- As2O3 (space group Fdd2): r²SCAN+rVV10 ρ 3.74 g cm⁻³, E_compound − E_competing phases 24 meV/atom, cohesion energy 4.21 eV atom⁻¹ [experiment: As2O3 (amorphous): density = 3738 kg/m³, or 3.738 g/cm³ (298 K); As2O3 (phase not stated): cohesive energy = 4.16 eV per atom (heats of formation)]
- hexagonal PrNiGe (space group No. 194): PBE compression modulus 90 GPa
- monoclinic AuS2At (space group No. 12): r²SCAN+D4 ρ 7.41 g cm⁻³, E_compound − E_competing phases 58 meV/atom
- trigonal Li2Fe(SO4)2 (space group No. 147): r²SCAN+U heat of formation -1.89 eV atom⁻¹